{"formula": "Si2N2O", "sg": "Cmc21", "case": "Cu on Si's site, charge +1, spin 2, about C1 symmetry, nucleus: Cu with 1 O at 1.78 Å and 3 N at 1.85 to 1.97 Å, part of the defect and with the most spin", "xc": "DD-PBE0 on HSE06 geometries", "site spin magnetisation (Voronoi-cell integration) [electrons]": 0.888}
{"formula": "gas-phase ligand exchange TiCpCl3 + BH3 → TiHCpCl2 + BH2Cl", "xc": "collision-limit rate theory on PW6B95-D3(BJ)//ωB97X-D3(BJ)", "remark": "not checked against measurements; no saddle was found, and the real rate may be far lower", "log10 of an upper bound on the high-pressure-limit rate coefficient in cm³ molecule⁻¹ s⁻¹ at 100 °C": -16.4, "log10 of an upper bound on the high-pressure-limit rate coefficient in cm³ molecule⁻¹ s⁻¹ at 200 °C": -14.9, "log10 of an upper bound on the high-pressure-limit rate coefficient in cm³ molecule⁻¹ s⁻¹ at 300 °C": -13.8, "log10 of an upper bound on the high-pressure-limit rate coefficient in cm³ molecule⁻¹ s⁻¹ at 400 °C": -13.1}
{"formula": "stack of monoclinic HfO2(001) between TaN(001) electrodes", "xc": "r²SCAN", "remark": "one small model of the interface", "excess Bader electrons on the electrode per unit interface area [per nm²]": -1.45}
{"formula": "Cp adsorbed on Ru/Si-terminated CsCl-type RuSi(110)", "xc": "rev-vdW-DF2", "nearest surface Ru distance from adsorbate C [Å]": 2.34, "nearest surface Si distance from adsorbate C [Å]": 1.96, "max. C-C bond length (adsorbate) [Å]": 1.50}
{"formula": "solid Mo(C5H4tBu)2(Se2)", "case": "molecular crystal, space group P21/c, 4 formula units per primitive cell", "xc": "r2SCAN+rVV10//rev-vdW-DF2", "remark": "the same calculation in rev-vdW-DF2 missed its lab check on differences between like compounds", "static sublimation energy without vibrational contributions [kJ/mol]": 150.4, "latent heat of sublimation at 298 K, estimated by subtracting 2RT from the static energy [kJ/mol]": 145.4}
{"formula": "a-Ga-Zn-O (cation ratio Ga:Zn = 1:2)", "case": "O atom (bonded to 2 Ga and 2 Zn at 1.89 to 2.25 Å), defect-free, quenched sample 2", "xc": "LAK on r2SCAN geometries", "remark": "such values missed their lab check; a learned potential made the glass; the sign means little, as η is near 1", "nuclear quadrupole coupling constant C_Q of ¹⁷O [MHz]": -3.21}
{"formula": "amorphous AlF3", "case": "reaction Al(PMe3)2* + 3 F* → Al vacancy + AlF3(PMe3)2(g) at a top Al atom (originally bonded to 5 F), 1.39 nm² cell", "xc": "rev-vdW-DF2//r2SCAN+rVV10", "remark": "not checked against measurements; a state may be metastable; one site of one small amorphous model", "energy to desorb the etch product [eV]": 3.65}
{"formula": "gas-phase dissociative ionization e⁻ + Mo(EtCp)H2 → MoH2⁺ (rearranged) + EtCp + 2 e⁻", "xc": "B2GP-PLYP-D3(BJ)//ωB97X-D3(BJ)", "remark": "not checked against measurements", "minimum energy thermochemically required for the reaction at 0 K [eV]": 10.63}
{"formula": "HF adsorbed on α-cristobalite SiO2(101) with 4.9 Si-H per nm²", "case": "coverage 0.61 per nm², intact", "xc": "ωB97M-V//r2SCAN+rVV10", "remark": "not checked against measurements", "adsorption energy, negative when adsorption is favourable [eV]": -0.30}
{"formula": "gallium(III) arsenide (GaAs)", "sg": "F-43m, No. 216", "case": "manganese on the gallium sublattice at the Ga-core 30° Shockley partial dislocation, Burgers vector 1/6⟨112⟩, line along ⟨110⟩, glide plane (111), core structure: glide set, with its core atoms paired along the line, one defect per 16.0 Å of line", "xc": "r²SCAN", "d_min(Mn–X) in bulk, X = any neighboring atom, charge state -1 [Å]": 2.49, "Löwdin atomic charge on Mn in the bulk (q = -1) [e]": 1.06, "local magnetic moment of Mn in the bulk host, charge state -1 (Hirshfeld partitioning) [μ_B]": 4.35}
{"formula": "the aqueous cleavage of the Si-Si bond of SiH(SiH3)F-SiH3 (a cluster model of silicon) by OH⁻", "case": "3 further explicit waters, etchant at 1 mol/L, associative path", "xc": "r2SCAN-D4/SMD//B3LYP-D4", "remark": "this method missed its lab check; rough, as its top isn't a saddle", "free energy of activation ΔG_act (25 °C, max. rise from reactants or any prior minimum) [kJ/mol]": 33.9, "lg(k/s⁻¹) per bond from Eyring theory at 25 °C and c(etchant) = 1 mol/L": 6.9}
{"formula": "formation of [TiO(C3H4O4)(H2O)4]²⁺ from [TiO(H2O)5]²⁺ and C3H4O4 in aqueous solution with release of H2O", "case": "ligand, in any protonation state: malonate", "xc": "ωB97M-V/SMD//B3LYP-D4 with no outer waters", "remark": "not checked against measurements, and ωB97M-V/SMD's mean absolute error on binding constants is 8.1 log units", "logarithmic equilibrium constant log K at 25 °C": -2.3, "standard reaction free energy ΔG° at 25 °C [kJ/mol]": 13.3}